Computed values

PBE predicts that GdLuO3 (space group P3m1, trigonal) has a density of 9.292 g/cm³, a mean distance to the nearest neighbour of 2.263 Å, a lattice constant a of 3.656 Å, a lattice constant c of 5.871 Å and a mean distance from the Gd site to its 7 nearest neighbours of 2.399 Å.